PBEsol on r2SCAN+rVV10 geometries predicts that a free-standing (001) slab of polar orthorhombic (Pca21) Hf0.5Zr0.5O2 with 6 cation layers (polar axis: c, cation order: alternating Hf/Zr planes, H2O uptake per face: 2 per 26 Å² cell, face labels: by as-cut polarization) (remark: the same calculation in r2SCAN+rVV10 missed its lab check; the film left that phase as it relaxed, and what it became depends on the search; rough, as the bare film leaves this phase) has a mean H2O uptake energy per molecule, relative to the adsorbate-free film (negative if downhill) of -1.371 eV.

r2SCAN on r2SCAN+rVV10 geometries gives a free-standing (010) slab of polar orthorhombic (Pca21) ZrO2 with 6 cation layers (top and bottom surfaces each with 2 adsorbed HCl per 27 Å² cell, polar direction c) (remark: not checked against measurements; the bare film is only metastable) a mean HCl uptake energy per molecule, relative to the adsorbate-free film (negative if downhill) of -1.797 eV.

one-shot HSE06 on r2SCAN+rVV10 orbitals and geometries gives a free-standing (010) slab of polar orthorhombic (Pca21) HfO2 with 6 cation layers (top and bottom surfaces each with 1 adsorbed HCl per 26 Å² cell, polar direction c) (remark: not checked against measurements; the bare film is only metastable) a mean HCl uptake energy per molecule, relative to the adsorbate-free film (negative if downhill) of -1.926 eV.